Simulation summary

[transition-state theory on CCSD(T)//PBE0-D3(BJ) with Lindemann falloff] the gas-phase reaction Al(N(CH3)2)2(CH3O) → AlH(N(CH3)2)(CH3O) + CH3NCH2 (remark: the same calculation in ωB97M-V missed its lab check on main-group rates): log10(k_uni/s⁻¹) at 300 °C, 100 Pa N2 buffer gas = -3.6
[transition-state theory on HSE06-D3(BJ)//r2SCAN+rVV10] a-Si3N4 surface bearing 4.3 NH2 groups and 4.3 NH groups per nm², tetrakis(tert-butoxo)hafnium adsorbed on a full inhibitor layer of butanal (bound by butanal → C4H8O*; 0.9 per nm²), 1.16 nm² slab cell, gas phase at 10 Pa (remark: not checked against measurements; crowded by its periodic images; one patch of a glass that a learned potential made; the slab has a lower form; with estimated vibrations): log10 θ_mol,eq (fractional, non-reactive) at 250 °C = -3.2
[r2SCAN+rVV10//rev-vdW-DF2] SiH3OH* on Si-terminated Mo3Si(110) (remark: the same calculation in rev-vdW-DF2 missed its lab check on binding energies): adsorption free energy in the harmonic approximation at 200 °C and 10 Pa = -0.40 eV, adsorption free energy in the harmonic approximation at 300 °C and 10 Pa = -0.13 eV, adsorption free energy in the harmonic approximation at 400 °C and 10 Pa = 0.13 eV
[hybrid DFT (HSE06)] a-Ga-Zn-O (cation ratio Ga:Zn = 1:1), O vacancy (charge +1; the missing O was bonded to 2 Ga and 1 Zn; nearest metals Ga at 1.6 Å, Zn at 2.6 Å, Ga at 2.7 Å, Ga at 3.1 Å and Zn at 3.2 Å) (remark: not checked against measurements; a learned potential made the glass): energy of charge state q minus the mean energy of states q−1 and q+1 (q is never stable when positive) = 1.24 eV
[transition-state theory on r2SCAN-D4//PBE0-D3(BJ)] gas-phase reaction Si(NHtBu)(OMe)3 → Si(NH2)(OMe)3 + Me2C=CH2 (remark: not checked against measurements): log10 of the high-pressure-limit unimolecular rate constant k∞ in s⁻¹ at 200 °C = -15.9, log10 of the high-pressure-limit unimolecular rate constant k∞ in s⁻¹ at 300 °C = -10.7, log10 of the high-pressure-limit unimolecular rate constant k∞ in s⁻¹ at 400 °C = -7.0
[DFT (PBEsol)] Pt, In on a lattice site (remark: this method missed its lab check): formation energy relative to the unstrained crystal at -1.5% hydrostatic volume strain = 94 meV, formation energy relative to the unstrained crystal at +1.5% hydrostatic volume strain = -94 meV, formation energy relative to the unstrained crystal at -2% biaxial strain in the (111) plane = 120 meV, formation energy relative to the unstrained crystal at +2% biaxial strain in the (111) plane = -69 meV, strain-induced shift in formation energy, uniaxial stress along [100], ε = -1% = 11 meV, strain-induced shift in formation energy, uniaxial stress along [100], ε = +1% = -11 meV
[r2SCAN ΔSCF] a-In2O3, O atom (neighbours In at 2.08 Å (which has 5 O), In at 2.18 Å (6 O), In at 2.20 Å (5 O)), quenched, defect-free, sample ID 1 (remark: not checked against measurements; a learned potential made the glass): O 1s XPS binding energy shift vs. the mean over O atoms in the defect-free film = -0.04 eV
[RPBE//r2SCAN+rVV10] Cl/Si(001)-(2×1), reaction SiH4(g) + Cl* → H* + SiH3Cl(g) (exchange with a surface group; the two bonds swap partners) at a surface Si atom, 2.36 nm² supercell (remark: not checked against measurements; includes a rearrangement after desorption): overall energy barrier including desorption (largest rise from any state to a later one) = 2.13 eV